PBEsol gives NiAlO4 (Pmmm) a mean density of states in a window of roughly ±0.4 eV centred on EF of 0.608 states/eV per atom, an electron spin polarization in an energy window around EF of -47.60 % and a highest spin magnetic moment among all atomic sites of 0.295 μB.
PBEsol gives TiWP2 (P-3m1, trigonal) a formation enthalpy of -0.9 eV atom⁻¹.
r²SCAN+SOC predicts that substitutional gallium on the indium site in Hf6RuIn2 (P-62m, hexagonal) (1 out of 6) (remark: doubtful: it includes the strain energy of another functional's geometry) has a substitution energy E_sub of -0.5 eV.
r2SCAN predicts that substitutional tantalum on the vanadium site in ZrV2B2 (I4/mmm, tetragonal) (1 out of 10) has a substitution energy E_sub of 0.7 eV.
HSE12s gives Nb7Ru(100) surface (I4/mmm, tetragonal) (11.4 Å slab) a work function of 4.5 eV.
HSE06 gives a neutral sodium-on-potassium antisite in KNa2 (P6_3/mmc, hexagonal) (36-atom supercell) a mean density of states in a window of roughly ±0.4 eV centred on EF of 0.513 states/eV per atom.
r2SCAN gives LaRhGeO(100) surface (P4/nmm, tetragonal) (8.2 Å slab) a mean NN distance of 2.345 Å, a vertical distance between the film's topmost and bottommost nuclei of 6.337 Å and a shortest interatomic distance d_min of 2.288 Å.
r2SCAN gives La2AsTe (Pmmn, orthorhombic) a formation enthalpy of -1.9 eV atom⁻¹.
PET-OMAD-S (machine-learned potential) gives Au8Al (I4/mmm, tetragonal) a cell volume per atom of 17 Å3/atom.
rVV10 predicts that substitutional bismuth on the tungsten site (site 2 of 3) in NbW3Se4Te4 (P3m1, trigonal) (1 out of 9) has a mean density of states in a window of roughly ±0.4 eV centred on EF of 0.419 states/eV per atom.
rMS-RPBEl gives a neutral Al interstitial in Sc12ZrAl3 (P4/mmm) (32-atom cell, from the pure elements) (remark: doubtful: it includes the strain energy of another functional's geometry) an E_form of 1.9 eV.
PBEsol gives VCo3Ga2(110) surface (P4/mmm, tetragonal) (3.8 Å slab) (remark: doubtful) a magnetic moment per atom of 0.2 μB/atom.